## trigonal Ga3 In3 N8 Y2 [P3m1, trigonal]
r²SCAN results
mean electron effective mass: 0.16 m_e

## LuGe2TaO8 [I-4], on the lattice of ScGe2TaO8
LMBJ results
calculated smallest direct gap: 4.680 eV

## SiC [Imm2], at 4 GPa
DFT-LDA results
calculated band gap: 0.31 eV
experiment: SiC (6H, P63mc) at ambient pressure: band gap = 3.0 eV (indirect)

## tetragonal K2 O4 Te1 [I4̄2m, tetragonal]
HSE results
calculated band gap: 4.88 eV

## monoclinic Br2 Hf2 Hg1 I2 [C2/m, monoclinic]
PET-OMAD-S (machine-learned potential) results
formation energy: -0.91 eV/atom

## Mg7S2Se3Te2 [R3m], +2% biaxial strain in the (0001) plane
r²SCAN results
lowest optical phonon at the zone centre (negative if imaginary): 26.55 cm⁻¹

## SrAg2SiSTe3 [Cm]
HSE results
calculated smallest direct gap: 1.936 eV

## trigonal Hf1 S6 Ti2 [P3̄1m, trigonal]
DFT-LDA results
calculated smallest direct gap: 0.647 eV

## triclinic F1 I7 O2 Te2 [P1, triclinic]
mTASK results
remark: doubtful
mean electron effective mass: 0.65 m_e

## trigonal Hg1 Mg3 Mn2 S6 [P3m1, trigonal]
HSE results
remark: not the ground state
lowest optical phonon at the zone centre (negative if imaginary): 28.22 cm⁻¹

## monoclinic Cd3 Hg1 S1 Te3 [Pm, monoclinic], at 1.5 GPa
PET-OMat-S (machine-learned potential) results
volume: 32.5 Å³/atom

## trigonal Al8 Sr3 Y1 [P3m1, trigonal]
r²SCAN results
volume: 22.6 Å³/atom